Simulation summary

tetragonal Li$_{3}$UO$_{4}$ (No. 139) was studied in r2SCAN, where its magnetization M equals 0.12 μB per atom.